compound & symmetry & theory & volume per atom [Å³ per atom] \\
\hline
Ac2Hg3O6 & C2/m, #12 & r²SCAN & 19 \\
Ag3OF2 & Pnma, #62 & r²SCAN & 14 \\
Ba2Rh2In & Immm, #71 & r²SCAN & 27 \\
Y2Ru3Si & R-3m, #166 & r²SCAN & 17 \\
BOS & Pm, #6 & r2SCAN+rVV10 & 14 \\
Mg2Zn3Ga3 & Pmmm & r²SCAN & 17 \\
Ti4MoCo & Cmmm & r²SCAN & 16 \\
In8Ga6Sn & R-3, #148 & r²SCAN & 24 \\
NaMnHfS3 & P21/m & r²SCAN & 21 \\
Sc6Sn2ON & Fm-3m & r²SCAN & 17 \\
ScMgZr2N & P4/mmm, #123 & r²SCAN & 18 \\
CdGe5Br12 & C2/m & r2SCAN+rVV10 & 29 \\
HgInF6 & P-1, #2 & r²SCAN & 15 \\
Nb2CrMn & P4/mmm, #123 & r²SCAN & 15 \\
Tl3Cu2MnBr9 & P-3m1, #164 & r2SCAN+U+rVV10 & 27 \\
Ag2Pb2NpO6 & C2/m & r2SCAN+U & 20 \\